Formula, Space group, Functional, Longitudinal acoustic velocity (polycrystalline average) [km s⁻¹], Polycrystalline transverse sound velocity [km s⁻¹], Debye temperature derived from elastic moduli [K]
monoclinic ordered In0.2Al0.8As0.4Sb0.6, Cm, PBEsol, 4.657, 2.591, 285.2
orthorhombic Al3PAs2, Imm2, PBEsol, 6.348, 3.550, 419.1